Computed values

* tetragonal tantalum germanide Ta3Ge in I-4, no. 82: r2SCAN meta-GGA net magnetic moment 0.00 μB/atom
* orthorhombic potassium platinum germanide KPtGe in Pnma, no. 62: r2SCAN meta-GGA net magnetic moment 0.00 μB/atom
* ScOI in Pmmn: r2SCAN+D4 net magnetic moment 0.00 μB/atom
* HgIBr in Pmmn: r2SCAN+rVV10 net magnetic moment 0.00 μB/atom